Calculated properties

Na2O2 (space group P-62m); G0W0@r²SCAN; theoretical difference between the direct and fundamental G0W0 band gaps without excitonic effects: 0.46 eV
GaBF4 (space group Pbcn); G0W0@r²SCAN; theoretical difference between the direct and fundamental G0W0 band gaps without excitonic effects: 0.13 eV
CsNa2PS4 (space group I-42m); G0W0@r²SCAN; theoretical difference between the direct and fundamental G0W0 band gaps without excitonic effects: 0.00 eV
Cs2NbO2N (space group Pnma); G0W0@r²SCAN; theoretical difference between the direct and fundamental G0W0 band gaps without excitonic effects: 0.00 eV
Cs4Te2Se3S (space group P1); G0W0@r²SCAN; theoretical difference between the direct and fundamental G0W0 band gaps without excitonic effects: 0.00 eV
LiBa2AgO4 (lithium barium silver oxide) (space group I4/mmm); G0W0@r²SCAN; theoretical difference between the direct and fundamental G0W0 band gaps without excitonic effects: 0.13 eV
Sc2Ge2O7 (space group Fd-3m); G0W0@r²SCAN; theoretical difference between the direct and fundamental G0W0 band gaps without excitonic effects: 0.11 eV
Na3AgCl4 (sodium silver chloride) (space group Pm-3m); G0W0@r²SCAN; theoretical difference between the direct and fundamental G0W0 band gaps without excitonic effects: 2.23 eV
Sr2SnSeS3 (space group Ama2); G0W0@r²SCAN; theoretical difference between the direct and fundamental G0W0 band gaps without excitonic effects: 0.02 eV
CsGaS2-mC16 (space group C2/c); G0W0@r²SCAN; theoretical difference between the direct and fundamental G0W0 band gaps without excitonic effects: 0.06 eV